Calculated properties

Within PET-OMAD-S (machine-learned potential), Zn6S5Te in C2 is found to have a formation energy of -0.7 eV/atom.

Within WC, CdHg3Te4 in Amm2 (remark: doubtful: it includes the strain energy of another functional's geometry) is found to have a formation energy of -0.1 eV/atom.

BaVN3 in Cmcm was studied in PBEsol, where its formation energy equals -1.0 eV/atom.

NbPt2 in I4/mmm was studied in MACE-MPA-0 (machine-learned potential), where its formation energy equals -0.7 eV/atom.

Within r2SCAN, Pt2B in Fddd is found to have a formation energy of -0.3 eV/atom.

RbZnInAs2 in C2/m was studied in PET-OMAD-S (machine-learned potential), where its formation energy equals -0.3 eV/atom.

La2Pt2Ga3Ge3 in C2 was studied in PBEsol, where its formation energy equals -0.9 eV/atom.

Ti2SnS4Te2 in Cm was studied in rVV10, where its formation energy equals -0.8 eV/atom.